Computed values

With r2SCAN, we obtain for an O atom (neighbours Ga at 1.90 Å (which has 4 O), In at 2.11 Å (5 O), In at 2.13 Å (5 O); 2.66 Å from the defect) at an O vacancy holding one H (charge -1; as H on metal; the missing O was bonded to 1 In, 1 Ga and 1 Zn; nearest metals In at 1.8 Å, Zn at 1.9 Å, Ga at 2.1 Å, In at 2.7 Å and In at 3.5 Å) in glassy InGaZnO4 (remark: not checked against measurements; a learned potential made the glass; it may ionize in a larger cell; metals trap two of the electrons, and in HSE06 such forms are almost never as stable as charge +1; without the cell's charged background, about 0.2 eV higher per unit of positive charge; with the core hole its sign may differ) an initial-state O 1s core-level binding energy shift relative to the O average in the defect-free film of 0.29 eV and an initial-state ΔBE(O 1s) vs. the same atom without the defect of 0.42 eV.
Calculations on SiH2(NEt2)2 adsorbed on amorphous SiO2 with 4.1 Si-CH3 per nm² (associative (non-dissociative) adsorption at 0.69 nm⁻²) with r²SCAN+rVV10 (remark: one small patch, and a learned potential made the glass) yield a closest nonbonded contact between adsorbate H and surface Si of 2.89 Å.